When tetragonal AlCu$_2$Ni$_2$ (I4/mmm) is calculated with PBEsol, the bulk elastic modulus is 181 GPa.
When tetragonal Cu$_2$GaInS$_4$ (I$\bar{4}$) is calculated with LDA, the volume per atom is 18.9 A^3/atom.
When B2 RhAl (Pm-3m) (-1% biaxial strain in the (110) plane) is calculated with PBEsol, the lowest zone-center optical phonon frequency (negative if imaginary) is 283.8 cm-1.
We ran HSE06 on rhombohedral NbS$_6$Ta$_2$W (R3) and found that its calculated E$_{gap}$ is 0.00 eV.
When Rb2CaCl2I2 (I4/mmm) is calculated with SevenNet-0 (machine-learned potential), the E$_f$ is -2.00 eV atom⁻¹.
We ran LDA on tetragonal Fe$_2$GaV (P4/mmm) (with the lattice vectors of VGaRu$_2$) and found that its net magnetic moment μ is 0.00 μB/atom.
We ran optB88-vdW on monoclinic Mg$_2$MoSe$_8$W (C2) (remark: doubtful: it includes the strain energy of another functional's geometry) and found that its mixing enthalpy with respect to C2/c MgWSe$_4$ and C2/c MgMoSe$_4$ is 0.030 meV atom⁻¹.
When Ir6Zn3AlGa2 (Immm) is calculated with LDA, the DOS within ~0.4 eV of E$_F$ is 0.312 states/eV per atom.
We ran r2SCAN+SOC on ZrLiAg (P4/nmm) and found that its E$_f$ is 0.01 eV atom⁻¹.
We ran r2SCAN+SOC on triclinic S$_5$SnTeZr$_2$ (P1) (remark: doubtful: it includes the strain energy of another functional's geometry) and found that its E$_f$ is -1.22 eV atom⁻¹.
When cubic Ta$_2$TiW (Fm$\bar{3}$m) (with the lattice vectors of Ta$_2$WCu) is calculated with PBEsol, the DOS within ~0.2 eV of E$_F$ is 1.340 states/eV per atom and the average v$_F$ is 5.004 10⁵ m/s.
We ran rVV10 on ZrNb2ReS8 (P3m1) and found that its elastic constant C$_{33}$ is 57.14 GPa, its elastic constant C$_{44}$ is 6.33 GPa, its max. atomic spin moment m$_s$ is 0.326 μ_B and its Poisson's ratio from the Hill-averaged bulk and shear moduli is 0.331.